HSE06 predicts that AlBAs2 (P-4m2) (+1.5% (001) biaxial strain, out-of-plane dimension fixed) has a calculated band-gap energy of 1.2 eV.